First-principles data

## isolated system of one neutral selenium atom and one neutral iodine atom, lowest electronic state found
scalar-relativistic r2SCAN results
HOMO level at 1.3 Å separation: -3.60 eV
HOMO level at 1.4 Å separation: -3.75 eV
HOMO level at 1.5 Å separation: -3.91 eV
HOMO level at 1.6 Å separation: -4.09 eV
HOMO level at 1.8 Å separation: -4.47 eV
HOMO level at 2 Å separation: -4.87 eV

## an isolated pair of neutral He and N atoms, lowest electronic state found
scalar-relativistic r2SCAN results
HOMO level at 1.2 Å separation: -6.02 eV
HOMO level at 1.3 Å separation: -5.55 eV
HOMO level at 1.4 Å separation: -6.34 eV
HOMO level at 1.5 Å separation: -6.98 eV
HOMO level at 1.6 Å separation: -7.47 eV
HOMO level at 1.8 Å separation: -8.13 eV

## an isolated pair of neutral Ga and In atoms, lowest electronic state found
scalar-relativistic r2SCAN results
HOMO level at 0.7 Å separation: -6.69 eV
HOMO level at 0.8 Å separation: -7.18 eV
HOMO level at 0.9 Å separation: -6.35 eV
HOMO level at 1 Å separation: -5.43 eV
HOMO level at 1.1 Å separation: -5.46 eV
HOMO level at 1.2 Å separation: -5.61 eV

## an isolated pair of neutral Zn and Kr atoms, lowest electronic state found
scalar-relativistic r2SCAN results
HOMO level at 0.25 Å separation: -2.69 eV
HOMO level at 0.3 Å separation: -3.29 eV
HOMO level at 0.35 Å separation: -4.07 eV
HOMO level at 0.4 Å separation: -5.63 eV
HOMO level at 0.45 Å separation: -4.21 eV
HOMO level at 0.5 Å separation: -3.54 eV

## isolated system of one neutral arsenic atom and one neutral osmium atom, lowest electronic state found
scalar-relativistic r2SCAN results
HOMO level at 1.4 Å separation: -5.04 eV
HOMO level at 1.5 Å separation: -5.12 eV
HOMO level at 1.6 Å separation: -5.12 eV
HOMO level at 1.8 Å separation: -5.05 eV
HOMO level at 2 Å separation: -4.95 eV

## isolated system of one neutral silicon atom and one neutral iron atom, lowest electronic state found
scalar-relativistic r2SCAN results
HOMO level at 1.8 Å separation: -4.42 eV
HOMO level at 2 Å separation: -4.53 eV

## isolated system of one neutral strontium atom and one neutral ruthenium atom, lowest electronic state found
scalar-relativistic r2SCAN results
remark: the basis may hold a barely bound electron too tightly
HOMO level at 0.4 Å separation: -0.74 eV

## isolated system of one neutral fluorine atom and one neutral zirconium atom, lowest electronic state found
scalar-relativistic r2SCAN results
HOMO level at 0.45 Å separation: -4.70 eV
HOMO level at 0.5 Å separation: -4.43 eV
HOMO level at 0.6 Å separation: -3.24 eV
HOMO level at 0.7 Å separation: -2.86 eV
HOMO level at 0.8 Å separation: -2.97 eV
HOMO level at 0.9 Å separation: -3.07 eV

## isolated system of one neutral beryllium atom and one neutral magnesium atom, lowest electronic state found
scalar-relativistic r2SCAN results
HOMO level at 2 Å separation: -3.58 eV
HOMO level at 2.2 Å separation: -3.94 eV
HOMO level at 2.4 Å separation: -4.05 eV
HOMO level at 2.6 Å separation: -4.16 eV

## isolated system of one neutral potassium atom and one neutral ruthenium atom, lowest electronic state found
scalar-relativistic r2SCAN results
HOMO level at 2 Å separation: -3.08 eV
HOMO level at 2.2 Å separation: -2.60 eV
HOMO level at 2.4 Å separation: -3.36 eV
HOMO level at 2.6 Å separation: -3.31 eV

## an isolated pair of neutral Ti and Ru atoms, lowest electronic state found
scalar-relativistic r2SCAN results
HOMO level at 1.2 Å separation: -3.66 eV
HOMO level at 1.3 Å separation: -3.71 eV
HOMO level at 1.4 Å separation: -3.84 eV
HOMO level at 1.5 Å separation: -4.00 eV
HOMO level at 1.6 Å separation: -4.15 eV

## isolated system of one neutral silicon atom and one neutral barium atom, lowest electronic state found
scalar-relativistic r2SCAN results
HOMO level at 0.25 Å separation: -2.94 eV
HOMO level at 0.3 Å separation: -3.24 eV
HOMO level at 0.35 Å separation: -2.82 eV
HOMO level at 0.4 Å separation: -2.91 eV
HOMO level at 0.45 Å separation: -3.04 eV
HOMO level at 0.5 Å separation: -3.13 eV